Simulation summary

MnSO₄ (space group Pnma) by hybrid DFT (HSE06) -> high-frequency dielectric constant ε∞ 2.70, refraction index 1.64, birefringence Δn 0.008, R (below Eg) 0.059, αel 6.43 Å³ per formula unit
BaSn(PO4)2 (space group C2/m) by DFT (r2SCAN) -> high-frequency dielectric constant ε∞ 2.78, ionic dielectric constant ε_ion 6.94, refraction index 1.67, birefringence Δn 0.036, R (below Eg) 0.063, αel 15.2 Å³ per formula unit
Sr₂RuIrO₆ (space group R3̄) by PBEsol+U -> high-frequency dielectric constant ε∞ 25.1, ionic dielectric constant ε_ion 19.8, refraction index 5.01, birefringence Δn 0.296, R (below Eg) 0.445, αel 25.5 Å³ per formula unit
SiAs₄Se₈ (space group F4̄3m) by r2SCAN and r2SCAN+rVV10 -> high-frequency dielectric constant ε∞ 13.0, ionic dielectric constant ε_ion 14.3, refraction index 3.61, birefringence Δn 0.000, R (below Eg) 0.321, αel 62.1 Å³ per formula unit
SrSnOSe (space group Pnma) by hybrid DFT (HSE06) -> high-frequency dielectric constant ε∞ 6.12, refraction index 2.47, birefringence Δn 0.393, R (below Eg) 0.180, αel 14.4 Å³ per formula unit
GeSe₂ (space group Ibam) by hybrid DFT (HSE06) -> high-frequency dielectric constant ε∞ 5.50, refraction index 2.34, birefringence Δn 0.570, R (below Eg) 0.162, αel 12.5 Å³ per formula unit; vs observed: GeSe2 (phase not stated): refractive index = 2.83 (at 589 nm, middle principal value)
W₃MoSe₄S₄ (space group P3m1) by r2SCAN and r2SCAN+rVV10 -> high-frequency dielectric constant ε∞ 11.6, ionic dielectric constant ε_ion 0.13, refraction index 3.40, birefringence Δn 1.348, R (below Eg) 0.298, αel 43.1 Å³ per formula unit
BiAlTe₃ (space group P2₁/m) by r2SCAN and r2SCAN+rVV10 -> high-frequency dielectric constant ε∞ 10.4, ionic dielectric constant ε_ion 13.9, refraction index 3.22, birefringence Δn 0.893, R (below Eg) 0.277, αel 33.2 Å³ per formula unit
Y₂CuFeO₆ (space group P2₁/c) by r2SCAN+U and HSE06 -> high-frequency dielectric constant ε∞ 7.55, ionic dielectric constant ε_ion 14.6, refraction index 2.75, birefringence Δn 0.176, R (below Eg) 0.218, αel 18.0 Å³ per formula unit
Sr2FeNbO6 (space group P21/c) by r2SCAN+U and HSE06 -> high-frequency dielectric constant ε∞ 4.76, ionic dielectric constant ε_ion 41.6, refraction index 2.18, birefringence Δn 0.009, R (below Eg) 0.138, αel 16.6 Å³ per formula unit
Ca₂NiTe₄O₁₀Cl₂ (space group P1̄) by r2SCAN+U and HSE06 -> high-frequency dielectric constant ε∞ 3.74, ionic dielectric constant ε_ion 11.5, refraction index 1.93, birefringence Δn 0.222, R (below Eg) 0.101, αel 35.9 Å³ per formula unit
Mn₂FeSbO₆ (space group P2₁/c) by hybrid DFT (HSE06) -> high-frequency dielectric constant ε∞ 4.76, refraction index 2.18, birefringence Δn 0.044, R (below Eg) 0.138, αel 14.4 Å³ per formula unit